First-principles data

Task: estimate the r2SCAN meta-GGA result for the (110) facet of Be2ZnO3 (No. 36).
Answer: surface formation energy 1.4 J/m²

Q: What does r²SCAN+rVV10 give for the (3-1-21) surface of Cd2SiO4 (R-3)?
A: The surface formation energy is 1.2 J/m².